Simulation summary

Ti10V2Mo4N15 in No. 139 was studied in r²SCAN, where its total magnetic moment per atom equals 0.03 Bohr magnetons per atom.
The (100) surface of KMnS2 in I-42d was studied in r²SCAN, where its surface energy per unit area equals 0.49 J m-2.